- Ra5N3 [R-3m], (0001) surface: r²SCAN (remark: on the second side of (0001), C next to Ra, H to N and Ra) kinetic barrier to dissociative adsorption of CH4 gas with the r2SCAN meta-GGA 0.68 eV, E_TS(CH4 dissociation, r²SCAN) 0.68 eV
- hexagonal Y5Ru3 [P6_3/mcm], (0001) slab: r²SCAN (remark: on (0001), C next to Ru and Y, H to Ru) kinetic barrier to dissociative adsorption of CH4 gas with the r2SCAN meta-GGA 0.26 eV, CH4 dissociation barrier relative to the adsorbed molecule at the r2SCAN level 0.46 eV, E_TS(CH4 dissociation, r²SCAN) 0.26 eV
- cubic ZrOsTe [F-43m], (110) slab: r²SCAN (remark: on (110), next to Os) kinetic barrier to dissociative adsorption of CH4 gas with the r2SCAN meta-GGA 0.27 eV, CH4 dissociation barrier relative to the adsorbed molecule at the r2SCAN level 0.52 eV, E_TS(CH4 dissociation, r²SCAN) 0.27 eV
- hexagonal ScNb3O6 [P6_322], (0001) slab: r²SCAN (remark: on (0001), C next to Sc, H to O) kinetic barrier to dissociative adsorption of CH4 gas with the r2SCAN meta-GGA 0.45 eV, CH4 dissociation barrier relative to the adsorbed molecule at the r2SCAN level 0.86 eV, E_TS(CH4 dissociation, r²SCAN) 0.45 eV, E_ads(dissociated CH4, adjacent fragments, r2SCAN) -0.34 eV
- cubic Y2NiRu [Fm-3m], (110) slab: r²SCAN (remark: on (110), C next to Ru and Y, H to Ru) kinetic barrier to dissociative adsorption of CH4 gas with the r2SCAN meta-GGA 0.28 eV, CH4 dissociation barrier relative to the adsorbed molecule at the r2SCAN level 0.42 eV, E_TS(CH4 dissociation, r²SCAN) 0.28 eV
- rhombohedral KW6Te8 [R-3], (10-11) slab: r²SCAN (remark: on (10−11), next to W) kinetic barrier to dissociative adsorption of CH4 gas with the r2SCAN meta-GGA 0.94 eV, CH4 dissociation barrier relative to the adsorbed molecule at the r2SCAN level 1.10 eV, E_TS(CH4 dissociation, r²SCAN) 0.94 eV
- tetragonal Ir2Be2Zn [I4/mmm], (110) slab: r²SCAN (remark: on (110), next to Ir) kinetic barrier to dissociative adsorption of CH4 gas with the r2SCAN meta-GGA 0.44 eV, CH4 dissociation barrier relative to the adsorbed molecule at the r2SCAN level 0.54 eV, E_TS(CH4 dissociation, r²SCAN) 0.44 eV
- rhombohedral ScRhZrRuTe2 [R3m], (11-20) slab: r²SCAN (remark: on (11−20), next to Ru) kinetic barrier to dissociative adsorption of CH4 gas with the r2SCAN meta-GGA 0.34 eV, CH4 dissociation barrier relative to the adsorbed molecule at the r2SCAN level 0.62 eV, E_TS(CH4 dissociation, r²SCAN) 0.34 eV